Relaxed structures from a DFT study of CHCCH adsorbed on Rh(100)

They can include metastable forms and reference structures, such as a clean host or a free molecule. Learned potentials proposed many of the starting structures, and made any amorphous part.

A slab (C3H2Rh80), relaxed in rev-vdW-DF2 with the first 48 atoms held:
85
Lattice="10.7803 0 0 0 10.7803 0 0 0 22.5" pbc="T T F"
Rh 0 0 6
Rh 2.695 0 6
Rh 5.39 0 6
Rh 8.085 0 6
Rh 0 2.695 6
Rh 2.695 2.695 6
Rh 5.39 2.695 6
Rh 8.085 2.695 6
Rh 0 5.39 6
Rh 2.695 5.39 6
Rh 5.39 5.39 6
Rh 8.085 5.39 6
Rh 0 8.085 6
Rh 2.695 8.085 6
Rh 5.39 8.085 6
Rh 8.085 8.085 6
Rh 1.347 1.347 7.906
Rh 4.043 1.347 7.906
Rh 6.738 1.347 7.906
Rh 9.433 1.347 7.906
Rh 1.347 4.043 7.906
Rh 4.043 4.043 7.906
Rh 6.738 4.043 7.906
Rh 9.433 4.043 7.906
Rh 1.347 6.738 7.906
Rh 4.043 6.738 7.906
Rh 6.738 6.738 7.906
Rh 9.433 6.738 7.906
Rh 1.347 9.433 7.906
Rh 4.043 9.433 7.906
Rh 6.738 9.433 7.906
Rh 9.433 9.433 7.906
Rh 0 0 9.811
Rh 2.695 0 9.811
Rh 5.39 0 9.811
Rh 8.085 0 9.811
Rh 0 2.695 9.811
Rh 2.695 2.695 9.811
Rh 5.39 2.695 9.811
Rh 8.085 2.695 9.811
Rh 0 5.39 9.811
Rh 2.695 5.39 9.811
Rh 5.39 5.39 9.811
Rh 8.085 5.39 9.811
Rh 0 8.085 9.811
Rh 2.695 8.085 9.811
Rh 5.39 8.085 9.811
Rh 8.085 8.085 9.811
Rh 1.355 1.337 11.733
Rh 6.731 1.337 11.733
Rh 9.433 1.343 11.739
Rh 4.043 1.365 11.733
Rh 1.345 4.041 11.724
Rh 6.74 4.041 11.724
Rh 9.433 4.041 11.725
Rh 4.043 4.05 11.723
Rh 1.342 6.74 11.723
Rh 4.043 6.738 11.728
Rh 6.743 6.74 11.723
Rh 9.433 6.744 11.733
Rh 1.351 9.432 11.741
Rh 4.043 9.442 11.74
Rh 6.734 9.432 11.741
Rh 9.433 9.436 11.744
Rh 2.684 2.733 13.543
Rh 5.401 2.733 13.543
Rh 2.689 5.386 13.544
Rh 5.396 5.386 13.544
Rh 0.007 0.002 13.557
Rh 8.078 0.002 13.557
Rh 0 2.698 13.552
Rh 8.085 2.698 13.552
Rh 0.002 5.389 13.551
Rh 8.083 5.389 13.551
Rh 0.004 8.078 13.554
Rh 2.684 8.057 13.629
Rh 5.402 8.057 13.629
Rh 8.081 8.078 13.554
Rh 2.679 0.06 13.697
Rh 5.407 0.06 13.697
C 4.043 9.848 15.046
C 4.043 8.461 15.116
C 4.043 0.405 15.235
H 4.043 1.1 16.072
H 4.042 7.893 16.054

A slab (C3H2Rh80), relaxed in rev-vdW-DF2 with the first 48 atoms held:
85
Lattice="10.7803 0 0 0 10.7803 0 0 0 22.5" pbc="T T F"
Rh 0 0 6
Rh 2.695 0 6
Rh 5.39 0 6
Rh 8.085 0 6
Rh 0 2.695 6
Rh 2.695 2.695 6
Rh 5.39 2.695 6
Rh 8.085 2.695 6
Rh 0 5.39 6
Rh 2.695 5.39 6
Rh 5.39 5.39 6
Rh 8.085 5.39 6
Rh 0 8.085 6
Rh 2.695 8.085 6
Rh 5.39 8.085 6
Rh 8.085 8.085 6
Rh 1.347 1.347 7.906
Rh 4.043 1.347 7.906
Rh 6.738 1.347 7.906
Rh 9.433 1.347 7.906
Rh 1.347 4.043 7.906
Rh 4.043 4.043 7.906
Rh 6.738 4.043 7.906
Rh 9.433 4.043 7.906
Rh 1.347 6.738 7.906
Rh 4.043 6.738 7.906
Rh 6.738 6.738 7.906
Rh 9.433 6.738 7.906
Rh 1.347 9.433 7.906
Rh 4.043 9.433 7.906
Rh 6.738 9.433 7.906
Rh 9.433 9.433 7.906
Rh 0 0 9.811
Rh 2.695 0 9.811
Rh 5.39 0 9.811
Rh 8.085 0 9.811
Rh 0 2.695 9.811
Rh 2.695 2.695 9.811
Rh 5.39 2.695 9.811
Rh 8.085 2.695 9.811
Rh 0 5.39 9.811
Rh 2.695 5.39 9.811
Rh 5.39 5.39 9.811
Rh 8.085 5.39 9.811
Rh 0 8.085 9.811
Rh 2.695 8.085 9.811
Rh 5.39 8.085 9.811
Rh 8.085 8.085 9.811
Rh 1.342 1.347 11.733
Rh 4.045 1.347 11.725
Rh 6.743 1.348 11.739
Rh 9.429 1.347 11.744
Rh 1.346 4.037 11.723
Rh 4.044 4.04 11.724
Rh 6.748 4.05 11.733
Rh 9.434 4.046 11.741
Rh 1.348 6.738 11.728
Rh 4.035 6.738 11.723
Rh 6.72 6.738 11.733
Rh 9.423 6.738 11.74
Rh 1.346 9.438 11.723
Rh 4.044 9.435 11.724
Rh 6.748 9.426 11.733
Rh 9.434 9.429 11.741
Rh 2.699 5.385 13.544
Rh 5.352 5.379 13.543
Rh 2.699 8.091 13.544
Rh 5.352 8.096 13.543
Rh 5.388 0 13.552
Rh 0.008 2.699 13.554
Rh 2.696 2.697 13.551
Rh 5.388 2.695 13.552
Rh 8.083 2.702 13.557
Rh 0.028 5.378 13.629
Rh 0.028 8.097 13.629
Rh 0.008 10.776 13.554
Rh 2.696 10.778 13.551
Rh 8.083 10.773 13.557
Rh 8.025 5.374 13.697
Rh 8.025 8.101 13.697
C 9.019 6.738 15.046
C 10.405 6.738 15.116
C 7.682 6.738 15.237
H 0.193 6.738 16.055
H 6.989 6.738 16.076
